DFT results

the gas-phase reaction WCl3(NMe2)3 → WCl2(NMe2)3 + Cl was studied in a collision-limit estimate on r2SCAN-D4//PBE0-D3(BJ) (remark: not checked against measurements; the functionals disagree widely), where its upper bound on log10(k∞/s⁻¹) at 200 °C equals -16.4, its upper bound on log10(k∞/s⁻¹) at 300 °C equals -10.5 and its upper bound on log10(k∞/s⁻¹) at 400 °C equals -6.4. the gas-phase reaction Mg(acac)2(thf) → Mg(acac)2 + THF (acac: acetylacetonato, thf: tetrahydrofuran) was studied in a collision-limit estimate on r2SCAN-D4//PBE0-D3(BJ) (remark: not checked against measurements), where its upper bound on log10(k∞/s⁻¹) at 200 °C equals 12.4. Within a collision-limit estimate on ωB97M(2)//PBE0-D3(BJ), the gas-phase reaction BMe2(dmp) → BMe2 + dmp (dmp: 3-dimethylaminopropyl) (remark: not checked against measurements) is found to have an upper bound on log10(k∞/s⁻¹) at 200 °C of -32.0, an upper bound on log10(k∞/s⁻¹) at 300 °C of -22.5 and an upper bound on log10(k∞/s⁻¹) at 400 °C of -15.8. the gas-phase reaction HfMe2 → HfMe + Me was studied in a collision-limit estimate on ωB97M-V//PBE0-D3(BJ) (remark: not checked against measurements; spin-orbit coupling is treated only roughly), where its upper bound on log10(k∞/s⁻¹) at 200 °C equals -15.9, its upper bound on log10(k∞/s⁻¹) at 300 °C equals -10.2 and its upper bound on log10(k∞/s⁻¹) at 400 °C equals -6.2. the gas-phase reaction Pt(nacnac)2 → Pt(nacnac) + nacnac (nacnac: N,N'-dimethyl-2,4-pentanediiminato) was studied in a collision-limit estimate on PBE0-D3(BJ) (remark: not checked against measurements), where its upper bound on log10(k∞/s⁻¹) at 200 °C equals -20.1, its upper bound on log10(k∞/s⁻¹) at 300 °C equals -12.5 and its upper bound on log10(k∞/s⁻¹) at 400 °C equals -7.1. the gas-phase reaction CH3Cl → CH2Cl + H was studied in a collision-limit estimate on ωB97M-V//PBE0-D3(BJ) (remark: not checked against measurements), where its upper bound on log10(k∞/s⁻¹) at 200 °C equals -28.4, its upper bound on log10(k∞/s⁻¹) at 300 °C equals -20.4 and its upper bound on log10(k∞/s⁻¹) at 400 °C equals -14.7. the gas-phase reaction XeF2 → XeF + F was studied in a collision-limit estimate on ωB97M-V//PBE0-D3(BJ) (remark: not checked against measurements), where its upper bound on log10(k∞/s⁻¹) at 200 °C equals -7.8, its upper bound on log10(k∞/s⁻¹) at 300 °C equals -3.4 and its upper bound on log10(k∞/s⁻¹) at 400 °C equals -0.3. the gas-phase reaction [Cd(OEt)2]2 → 2 Cd(OEt)2 was studied in a collision-limit estimate on ωB97M-V//PBE0-D3(BJ) (remark: not checked against measurements), where its upper bound on log10(k∞/s⁻¹) at 200 °C equals 0.6, its upper bound on log10(k∞/s⁻¹) at 300 °C equals 3.8 and its upper bound on log10(k∞/s⁻¹) at 400 °C equals 6.1. Within a collision-limit estimate on ωB97M(2)//PBE0-D3(BJ), the gas-phase reaction Cu(hfac)(C2H4) → Cu(hfac) + C2H4 (hfac: hexafluoroacetylacetonato) (remark: not checked against measurements) is found to have an upper bound on log10(k∞/s⁻¹) at 200 °C of -1.3, an upper bound on log10(k∞/s⁻¹) at 300 °C of 2.1 and an upper bound on log10(k∞/s⁻¹) at 400 °C of 4.5. Within a collision-limit estimate on PBE0-D3(BJ), the gas-phase reaction ZnCl2 → ZnCl + Cl (remark: not checked against measurements) is found to have an upper bound on log10(k∞/s⁻¹) at 200 °C of -29.6, an upper bound on log10(k∞/s⁻¹) at 300 °C of -21.4 and an upper bound on log10(k∞/s⁻¹) at 400 °C of -15.7. the gas-phase reaction As(SiMe3)3 → As(SiMe3)2 + SiMe3 was studied in a collision-limit estimate on CCSD(T)//PBE0-D3(BJ) (remark: not checked against measurements), where its upper bound on log10(k∞/s⁻¹) at 200 °C equals -13.3, its upper bound on log10(k∞/s⁻¹) at 300 °C equals -7.4 and its upper bound on log10(k∞/s⁻¹) at 400 °C equals -3.2. the gas-phase reaction TiCl3(NC4H8) → TiCl3 + NC4H8 (NC4H8: pyrrolidino) was studied in a collision-limit estimate on ωB97M-V//PBE0-D3(BJ) (remark: not checked against measurements; unsure, as CCSD(T) disagrees), where its upper bound on log10(k∞/s⁻¹) at 200 °C equals -11.7, its upper bound on log10(k∞/s⁻¹) at 300 °C equals -6.3 and its upper bound on log10(k∞/s⁻¹) at 400 °C equals -2.5.